DFT-PBEsol run on iron aluminate (space group Fd-3m), +2.25% biaxial strain in the (001) plane, other dimensions held finished: net moment = 0.00 μB/atom
WC run on tetragonal dimanganese antimonide (remark: not the ground state) finished: net moment = 2.25 μB/atom; vs measured: saturation moment per atom 0.624 μB
DFT-r2SCAN run on iron diantimonide (space group Pnnm) finished: net moment = 0.38 μB/atom
PBE+U run on TiVO4 (space group I-4m2) finished: net moment = 0.17 μB/atom
rev-vdW-DF2+U run on Ni3SO6 (space group R3) (remark: not the ground state) finished: net moment = 0.60 μB/atom
SCAN run on LiMnC2O6 (space group R32) finished: net moment = 0.40 μB/atom
DFT-PBE run on VO (space group I4/mmm), at 8 GPa finished: net moment = 0.00 μB/atom
DFT (LDA) run on Cs2TlNiF6 (space group Fm-3m) finished: net moment = 0.10 μB/atom
PW91 run on CrVO4-type PVO4 (space group Cmcm), -3.6% uniaxial strain along [100], other dimensions held (remark: not the ground state) finished: net moment = 0.33 μB/atom
DFT (LDA) run on CrNbO4 (space group Cmmm) finished: net moment = 0.50 μB/atom
DFT-PBE run on InGaCuO4 (space group R3m) finished: net moment = 0.15 μB/atom
DFT-PBE run on MoVTi2Se8 (space group P2/m) finished: net moment = 0.08 μB/atom
DFT (LDA) run on FeCo3 (space group Pmm2) finished: net moment = 1.67 μB/atom
DFT-PBEsol run on MnSnSe3 (space group R3), -2% uniaxial strain along [0001] finished: net moment = 0.68 μB/atom
DFT-HSE06 run on TiGaAl2Sb4 (space group P-4m2) finished: net moment = 0.12 μB/atom
DFT (LDA) run on Co10NiIr (space group P3m1) finished: net moment = 1.40 μB/atom